Computed values

| Formula | System | Theory | Remark | Zn 2p core-level binding energy shift relative to the Zn average in the defect-free film [eV] |
|---|---|---|---|---|
| amorphous InGaZnO4 of low density (5.53 g/cm³) | Zn atom (neighbours O at 1.80, 1.88 and 2.20 Å; nearest metal Zn at 2.90 Å; 2.41 Å from the defect) at an O vacancy (charge +2; the missing O was bonded to 2 Ga and 3 Zn; nearest metals Zn at 2.1 Å, Ga at 2.2 Å, Zn at 2.4 Å, Zn at 2.4 Å and Ga at 2.8 Å) | r²SCAN ΔSCF | not checked against measurements; a learned potential made the glass; includes a lasting rearrangement of the glass; without the cell's charged background, about 0.2 eV higher per unit of positive charge | 0.94 |